DFT results

Crystal & Space group & System & Theory & Remark & Result \\
\hline
the gas-phase ion-pair formation e⁻ + GaCl(OMe) → Ga(OMe)⁺ + Cl⁻ + e⁻ & - & - & r2SCAN-D4//ωB97X-D3(BJ) & not checked against measurements & reaction threshold energy from thermochemistry at 0 K 7.74 eV \\
the gas-phase ligand exchange Ru(acac)2(CO)2 + Si2H6 → RuH(acac)(CO)2 + CH3C(O)CHC(CH3)OSiH2SiH3 & - & acac: acetylacetonate & ωB97M-V//ωB97X-D3(BJ) & not checked against measurements & enthalpy of reaction at 298 K 30.4 kJ/mol; reaction free energy ΔG at 100 °C and 1 bar 14.5 kJ/mol; reaction free energy ΔG at 200 °C and 1 bar 9.9 kJ/mol; reaction free energy ΔG at 300 °C and 1 bar 5.3 kJ/mol; reaction free energy ΔG at 400 °C and 1 bar 0.6 kJ/mol \\
alpha-alumina & R3̄c & Sb on the Al site, charge +1, spin 1/2, about C3 symmetry, nucleus: O with 4 Al at 1.84 to 2.00 Å, 4.2 Å from the atom with the most spin, mean of 3 alike & hybrid DFT (HSE06) & this charge is never the stable one; the sign means little, as η is near 1 & oxygen-17 quadrupole coupling constant (QCC) 2.13 MHz; quadrupolar asymmetry parameter ηQ 0.93 \\
clean (110) surface of tungsten & - & N atom (bonded to 4 W of the surface) of adsorbed atomic N, areal coverage of 0.88 per square nanometer & r2SCAN+rVV10 & - & distance from N to the nearest surface W atom 1.95 Å; largest N(adsorbate)–W(surface) bond distance 2.48 Å; height above the topmost non-hydrogen atom of the adsorbate-free surface 1.1 Å \\
SiH₃OCH(CH₃)₂* decomposition to SiH₂OCH(CH₃)₂* + H* on the Si termination of C49-TiSi₂(021) in the a < c < b cell setting & - & - & harmonic transition-state theory on r2SCAN+rVV10//rev-vdW-DF2 & the same calculation in rev-vdW-DF2 missed its lab check on barriers; the barrier may be too low, as DFT didn't follow the whole path & 200 °C forward rate constant, log10(k/s⁻¹) 11.1; 300 °C forward rate constant, log10(k/s⁻¹) 11.3; 400 °C forward rate constant, log10(k/s⁻¹) 11.4; common logarithm of the rate constant of the back reaction in s⁻¹ per site, at 300 °C and unit coverages 1.7; log10 of the reactive uptake coefficient per gas-surface collision at T = 300 °C -1.1 \\
polar Pca2₁ HfO₂ containing Sr on 6.25% of cation sites together with compensating O-site vacancies on 3.12% of O sites & - & (001) film, -2% biaxial strain, one Hf₃₀Sr₂O₆₂ SQS & r2SCAN+rVV10 & - & mean net Bader charge of Sr 1.59 e; mean net Bader charge of Hf 2.71 e; mean net Bader charge of O -1.36 e \\
the gas-phase dissociative electron attachment e⁻ + BCl2(NH2) → BCl2⁻ + NH2 & - & - & B2GP-PLYP-D3(BJ)//ωB97X-D3(BJ) & not checked against measurements & reaction threshold energy from thermochemistry at 0 K 4.50 eV \\
gaseous Li8(OtBu)8 in the saturated vapor over solid Li8(OtBu)8 & - & I4̄ molecular crystal with 1 formula unit in the primitive unit cell & r2SCAN+rVV10//rev-vdW-DF2 & the same calculation in rev-vdW-DF2 missed its lab check on differences between like compounds; melting and decomposition are ignored; the crystal's structure is less sure, from a coarse mesh & vapour-phase mole fraction at the temperature where the vapour pressure reaches 1 Torr 1 \\
HgCd₂ & I4/mmm & - & PBEsol + Boltzmann transport with electron-phonon scattering & the same calculation in r2SCAN missed its lab check & a-axis phonon-limited resistivity at 295 K 11.8 μΩ-cm; phonon-limited electrical resistivity along c at 295 K 10.2 μΩ-cm; phonon-limited ρ (295 K, from direction-averaged σ) 11.2 μΩ-cm; EMFP at 295 K (ρλ product / phonon-limited resistivity) 9.43 nm \\
bare Si(100) p(2×2) surface with tilted dimers & - & O atom (bonded to C) of intact adsorbed COS, areal coverage of 0.85 per square nanometer & r2SCAN on r2SCAN+rVV10 geometries & partly dissociated, with a bond stretched by over 18%; less sure, as electrons probably drifted into a level that the hole pulls down & Q_Bader of O (final state, incl. core-hole charge) -0.69 e; Bader electrons gained by the adsorbate upon core-hole creation (overestimates the charge transfer) 0.47 \\
LaNi₂Si & R3̄m & after r2SCAN structural relaxation & LAK & - & a-axis ρ₀λ figure of merit in the constant-mean-free-path approximation 9.27 ×10⁻¹⁶ Ω m²; (ρ₀λ)_c, constant mean free path 26.2 ×10⁻¹⁶ Ω m²; ρλ (constant λ, from direction-averaged σ) 11.8 ×10⁻¹⁶ Ω m² \\
gas-phase reaction TiCl3(OtBu) → TiCl2(OtBu) + Cl & - & - & CCSD(T)//PBE0-D3(BJ) & - & bond dissociation enthalpy (BDE) at 298 K 392.5 kJ/mol \\
layered hexagonal (held flat) Al0.67Sc0.33N with Ga on 8.33% of the cation sites & - & clamped to the wurtzite phase's (0001) plane at -2% biaxial strain, one quasi-random Al28Sc16Ga4N48 cell & HSE06 on r2SCAN+rVV10 geometries & not checked against measurements & anion-aligned VBM shift from the wurtzite film 1.51 eV; conduction-band minimum (CBM) position vs. that of the WZ film, with energies lined up at the anions -0.60 eV \\
Na atom dissolved interstitially in amorphous MgAl₂O₄ & - & charge state +1, averaged over cells & DFT (r2SCAN) & not checked against measurements; a learned potential made the glass & barrier to diffuse 10 Å from its lowest-energy site 2.48 eV \\
Ni + Te system (two neutral atoms in free space) & - & lowest electronic state found, classical scattering, repulsive part of the potential, vs. center-of-mass energy & scalar-relativistic ωB97M-V & not checked against measurements & transport cross section at 100 eV 4.32 Å²; transport cross section at 300 eV 2.79 Å²; transport cross section at 1000 eV 1.53 Å²; transport cross section at 3000 eV 0.811 Å² \\
an O vacancy near the interface of amorphous Al2O3 on amorphous InGaZn4O7 & - & 1.4 Å into the amorphous InGaZn4O7 from interface 2, total charge 0, reaction: the O vacancy + H2 → 2 H on its cations & HISS & one path at one site in one model; the reactants have a lower arrangement; not checked against measurements & IS energy referenced to the separated reactants, neutral site and gas-phase H₂ 0.96 eV \\
Zn at the Σ11 [11̄0] symmetric tilt grain boundary with (113) boundary plane in fcc Cu & - & dopant on Cu site, 4.72 dopant atoms/nm² & LAK + Landauer transport & the same calculation in r2SCAN missed its lab check on pure metals' clean boundaries; may not be converged & change in specific resistance relative to the clean grain boundary 0.0331 fΩ m²; area-specific resistance 0.100 fΩ m²; mean electron reflectance 10.2 %; areal Landauer conductance 1.017 ×10¹⁵ S/m² \\
CaZn₂Si₂ & I4/mmm & after r2SCAN structural relaxation & DFT (PBEsol) & - & a-axis ρ₀λ figure of merit in the constant-mean-free-path approximation 20.8 ×10⁻¹⁶ Ω m²; (ρ₀λ)_c, constant mean free path 28.5 ×10⁻¹⁶ Ω m²; ρλ (constant λ, from direction-averaged σ) 22.8 ×10⁻¹⁶ Ω m² \\
AlN(0001) with adsorbed H & - & reaction GeH4(g) + H* → GeH3* + H2(g) (exchange with a surface group; the molecule's H atom bonds to the surface group's H atom, and the rest of the molecule stays on the surface) at a surface Al atom, H on 3 of every 4 surface atoms, 1.00 nm² slab cell & r2SCAN+rVV10 & - & zero-point correction to Ea from the adsorbed state -0.05 eV; ΔE_ZPE of the TS with respect to the separated reactants -0.02 eV; ΔE_ZPE of adsorption, prior to reaction 0.03 eV; ZPE correction to the reaction energy, separated reactants → separated products -0.09 eV \\
gas-phase ligand exchange Mo(CH2CHCH2)Cp(CO)2 + AlH3 → MoH(CH2CHCH2)(CO)2 + AlH2Cp & - & - & PBE0-D3(BJ)//ωB97X-D3(BJ) & not checked against measurements & TS enthalpy at 298 K relative to separated reactants (singlet pathway, step 1 of 2) 44.5 kJ/mol \\
bare ruthenium(0001) & - & reaction MoCl5 → MoCl5* (between the inhibitors) at a full inhibitor layer of butanethiol (bound by BuSH → C4H9S* + ½ H2; 5.7 per nm²), less one molecule per cell,, 1.57 nm² supercell & optB88-vdW//r2SCAN+rVV10 & not checked against measurements; the adsorbed precursor is ionized, so this holds only at about one per cell; the inhibitors move aside, over an unknown barrier; the top may be a constrained point on the way into the layer & activation energy Ea referenced to the adsorbed state 0.35 eV \\
electron-impact cracking of RuH₂ gas to RuH⁺ + H + 2e⁻ & - & - & r2SCAN-D4//ωB97X-D3(BJ) & not checked against measurements; a ground state's spin is unsure & reaction threshold energy from thermochemistry at 0 K 10.98 eV \\
Mg/Hf co-substituted wurtzite AlN with cation-site fractions of 8.33% Mg and 8.33% Hf & - & (0001)-oriented film at +1% biaxial strain, single Al₄₀Mg₄Hf₄N₄₈ special quasirandom structure, monodomain & DFT (r2SCAN) & not checked against measurements & elastic stiffness C11 341 GPa; elastic stiffness C12 127 GPa; elastic stiffness C13 113 GPa; elastic stiffness C33 277 GPa; elastic stiffness C44 115 GPa \\
N_O in a-InGaZnO₄ & - & original O-site coordination: 1 Zn + 3 In at 1.91, 2.09, 2.18 and 2.27 Å, respectively & HISS & a learned potential made the glass; not checked against measurements, and a related check on crystals missed; one site in one model & reaction energy for filling the oxygen vacancy with ½N₂ (charge state 0 → -1, Fermi level at the CBM, negative if favorable) -0.48 eV; reaction energy for filling the oxygen vacancy with ½N₂ (charge state +2 → -1, Fermi level at the CBM, negative if favorable) -2.47 eV \\